First-principles data

* tantalum sulfide (TaS₂), neutral sulfur-on-tantalum antisite in a sheet, 36-atom cell: r2SCAN meta-GGA out-of-plane distance between the outermost atoms 3.096 angstrom, average outward displacement of the defect's nearest neighbors -0.144 angstrom, displacement d_max of the most displaced host atom 0.176 angstrom
* MgH₄ZnO₄ (#10), sheet, 2 layers: PBE+D3(BJ) out-of-plane distance between the outermost atoms 8.618 angstrom, mean interlayer spacing ⟨d⟩ 4.597 angstrom
* W₂MoS₄Se₂, substitutional iron impurity at the tungsten site (next to 6 S) in a sheet, 16.7% Fe: r2SCAN meta-GGA out-of-plane distance between the outermost atoms 3.396 angstrom, mean distance between the dopant and its 6 nearest neighbours 2.305 angstrom, relative change in area per atom 0.005 %
* BiSbTe3, neutral Te-on-Sb antisite in a sheet, 20-atom cell: DFT (PBE) out-of-plane distance between the outermost atoms 7.627 angstrom, average outward displacement of the defect's nearest neighbors 0.116 angstrom, displacement d_max of the most displaced host atom 0.402 angstrom
* Zr2TiSe6, neutral Zr vacancy in a sheet, 36-atom cell: DFT (PBE) out-of-plane distance between the outermost atoms 3.172 angstrom, average outward displacement of the defect's nearest neighbors -0.027 angstrom, displacement d_max of the most displaced host atom 0.111 angstrom
* Hf₂Te₃S₃, substitutional zirconium impurity at the hafnium site (10-fold site) in a sheet, under +1% of biaxial strain in its plane, 8.33% Zr: DFT (PBEsol) out-of-plane distance between the outermost atoms 6.402 angstrom, mean distance between the dopant and its 2 nearest neighbours 2.609 angstrom, relative change in area per atom 0.000 %
* Ge₂SSe, substitutional aluminum impurity at the germanium site (next to 2 S and 1 Se) in a sheet, 25% Al: DFT (PBEsol) out-of-plane distance between the outermost atoms 2.543 angstrom, mean distance between the dopant and its 3 nearest neighbours 2.419 angstrom, relative change in area per atom -1.162 %
* Bi₃Sb₃Se₄Te₅, neutral selenium monovacancy (next to 2 Bi and 4 Sb) in a sheet, 30-atom cell: DFT-LDA out-of-plane distance between the outermost atoms 7.161 angstrom, average outward displacement of the defect's nearest neighbors -0.122 angstrom, displacement d_max of the most displaced host atom 0.202 angstrom
* MoSTe, neutral sulfur monovacancy in a sheet, under +1% of biaxial strain in its plane, 36-atom cell: DFT (PBE) out-of-plane distance between the outermost atoms 3.379 angstrom, average outward displacement of the defect's nearest neighbors 0.037 angstrom, displacement d_max of the most displaced host atom 0.072 angstrom
* HfSTe, neutral tellurium monovacancy in a sheet, under +2.4% of biaxial strain in its plane, 36-atom cell: DFT (PBEsol) out-of-plane distance between the outermost atoms 3.322 angstrom, average outward displacement of the defect's nearest neighbors 0.343 angstrom, displacement d_max of the most displaced host atom 0.356 angstrom
* NiGa2S4, neutral S vacancy (4-fold site) in a sheet, 28-atom cell: DFT (PBEsol) out-of-plane distance between the outermost atoms 8.685 angstrom, average outward displacement of the defect's nearest neighbors -0.335 angstrom, displacement d_max of the most displaced host atom 1.337 angstrom
* B₂S₂Te, neutral boron-on-tellurium antisite in a sheet, 35-atom cell: DFT (PBE) out-of-plane distance between the outermost atoms 6.566 angstrom, average outward displacement of the defect's nearest neighbors -0.866 angstrom, displacement d_max of the most displaced host atom 1.148 angstrom
* GaS, As substituting for S in a sheet, under +1.2% of biaxial strain in its plane, 12.5% As: DFT (PBE) out-of-plane distance between the outermost atoms 4.712 angstrom, mean distance between the dopant and its 3 nearest neighbours 2.405 angstrom, relative change in area per atom 0.000 %
* Al₂SeS, neutral sulfur monovacancy in a sheet, 36-atom cell: DFT (PBEsol) out-of-plane distance between the outermost atoms 5.089 angstrom, average outward displacement of the defect's nearest neighbors -0.219 angstrom, displacement d_max of the most displaced host atom 0.258 angstrom
* SnGeBi4Se4Te4, neutral Se vacancy (site 1 of 4) in a sheet, 28-atom cell: DFT (PBEsol) out-of-plane distance between the outermost atoms 10.72 angstrom, average outward displacement of the defect's nearest neighbors -0.124 angstrom, displacement d_max of the most displaced host atom 0.248 angstrom
* IrAsI (#156), sheet, 3 layers: PBE+D3(BJ) (remark: doubtful) out-of-plane distance between the outermost atoms 13.62 angstrom